Calculated properties

r²SCAN+rVV10 gives O₄ScV (space group Cmcm) a formation enthalpy of -3.17 eV per atom. DFT-r2SCAN predicts that InN₅Zr₄ (space group I4/m) has a formation enthalpy of -1.43 eV per atom. DFT-r2SCAN gives ordered Sc₀.₀₆₂₅Ga₀.₉₃₇₅N (space group I4̄3m) a formation enthalpy of -0.70 eV per atom. DFT-HSE06 predicts that BeAl10Si5C4N12 (space group P3m1) has a formation enthalpy of -1.14 eV per atom. DFT-r2SCAN predicts that Co2Ni2Cu (space group I4/mmm) has a formation enthalpy of 0.02 eV per atom. r²SCAN+rVV10 gives Mg2Sc7InTiTe14Se2 (space group R3m) a formation enthalpy of -1.23 eV per atom. r²SCANh gives AgBa₆O₂₄Sn₈Sr (space group Amm2) a formation enthalpy of -2.26 eV per atom. HSE06+D3 gives GaS₂ScTe (space group P3̄m1) a formation enthalpy of -1.30 eV per atom. DFT-r2SCAN predicts that Li2MgO2 (space group P-3m1) has a formation enthalpy of -2.36 eV per atom. r²SCAN+U gives Fe₁₂O₂₁Sb₂ (space group P2/c) a formation enthalpy of -1.65 eV per atom. DFT-r2SCAN predicts that 2H-MoSe₂ has a formation enthalpy of -0.75 eV per atom. Experimentally, it has a formation enthalpy of -0.8098 eV/atom (298 K, fluorine combustion calorimetry). DFT-r2SCAN predicts that Ca₂O₄Pb (space group Pbam) has a formation enthalpy of -2.37 eV per atom. DFT-r2SCAN predicts that Be₅F₂₀Hg₂Mg₃ (space group Fddd) has a formation enthalpy of -3.17 eV per atom. HSE06+D3 gives B₂CP₂Si (space group Cmc2₁) a formation enthalpy of -0.29 eV per atom. DFT-r2SCAN gives B₃FO₅Sr (space group P2₁) a formation enthalpy of -2.97 eV per atom. DFT-r2SCAN gives Ga2Al7 (space group R-3m) a formation enthalpy of 0.04 eV per atom.